First-principles data

RaPbSe2 (space group Fm-3m) by optB86b-vdW => E_f -1.15 eV/atom
ErCuSn (space group P63mc) by DFT-PBE => E_f -0.59 eV/atom
Ba3CdHf4O12 (space group I4/mmm) by DFT-HSE06 => E_f -3.19 eV/atom
MnFeSi (space group P-62m) by DFT-r2SCAN => E_f -0.34 eV/atom